First-principles data

2×1-reconstructed (100) face of silicon with one hydrogen atom chemisorbed on every dimer atom, band of the skeletal bend at Si bonded to C, two O and Si (mixed with the skeletal bend at Si bonded to four Si; the higher in wavenumber of 2 such; one mode per cell) at the reacting site after the step Si-H* + Si(nPr)(OMe)3 → Si-Si(nPr)(OMe)2* + MeOH, A_cell = 1.2 nm² / r2SCAN+rVV10 (remark: not checked against measurements; this method's intensities are noisy on Si and Ge, and weak ones by twofold or more; the product may have lower forms) / integrated IR absorption intensity per cell, polarised along the surface normal: 1.6 km/mol
amorphous SiO2 surface carrying 4.1 × 10¹⁴ OH/cm², band of the symmetric Si-Cl stretch of Cl bonded to Si (mixed with the motion of the slab's own bonds; skeletal bend at Si bonded to three Cl and O; one mode per cell) at the reacting site before the step O-H* + O-SiCl3* → (O)2SiCl2* + HCl (earlier: SiCl4 binds at O-H and loses Cl as HCl), A_cell = 1.5 nm² / PBEsol (remark: not checked against measurements; one small patch, and a learned potential made the glass; less sure, as it couples to atoms that were held) / integrated IR absorption intensity per cell, polarised along the surface normal: 13 km/mol
AlN(0001) with a full mixed monolayer on the first-layer Al atoms (75% NH2, 25% NH3), band of the rock of NH3 bonded to Al (6 modes per cell), A_cell = 1.0 nm² / r2SCAN+rVV10 (remark: not checked against measurements; the slab has an unscreened polarization field) / integrated IR absorption intensity per cell, polarised along the surface normal: 6.8 km/mol
H-terminated Ge(001)-(2×1), band of the bend of H bonded to two Ge (mixed with the bend of GeH bonded to two Ge; the lower in wavenumber of 2 such; one mode per cell) at the reacting site after the step H* + H* → H2(g) (with both atoms from the first of two neighbouring top atoms that aren't dimerised (GeH-H and GeH-H); each site atom also has an outer H), A_cell = 2.6 nm² / PBEsol (remark: not checked against measurements; the product may have lower forms) / integrated IR absorption intensity per cell, polarised along the surface normal: 0.0 km/mol
hydroxylated alpha-Al2O3 (0001) carrying 15.3 × 10¹⁴ bridging OH/cm², band of the skeletal bend at Al bonded to six O (mixed with the Hf-O stretch of O bonded to two Al and Hf; Al-O stretch of O bonded to two Al and Hf; one mode per cell) at the reacting site before the step O-H* + O-HfCl3* → (O)2HfCl2* + HCl (earlier: HfCl4 binds at O-H and loses Cl as HCl), A_cell = 1.4 nm² / rev-vdW-DF2 (remark: not checked against measurements) / integrated IR absorption intensity per cell, polarised along the surface normal: 95 km/mol
β-Si3N4(0001) surface terminated with 6.0 NH2 and 6.0 NH per nm², band of the rock of NH2 bonded to Si (the higher in wavenumber of 2 such; 5 modes per cell) at the reacting site after the step N-MoF5* + N2H4 → N-MoF4(NHNH2)* + HF (earlier: MoF6 binds at N-H and loses F as HF; one surface proton had also moved), A_cell = 1.5 nm² / PBEsol (remark: not checked against measurements; the product may have lower forms; less sure, as it couples to atoms that were held; rough, from few k-points) / integrated IR absorption intensity per cell, summed over both in-plane polarisations: 400 km/mol
hydroxylated m-HfO2(-111) with 2.3 terminal and 2.3 bridging OH groups per nm², band of the bend of OH bonded to two Hf (mixed with the Hf-O stretch of OH bonded to two Hf; the 4th highest in wavenumber of 5 such; one mode per cell) at the reacting site before the step O-H* + O-HfCl3* → (O)2HfCl2* + HCl (earlier: HfCl4 binds at O-H and loses Cl as HCl), A_cell = 1.3 nm² / PBEsol (remark: not checked against measurements; less sure, as it couples to atoms that were held) / integrated IR absorption intensity per cell, polarised along the surface normal: 0.4 km/mol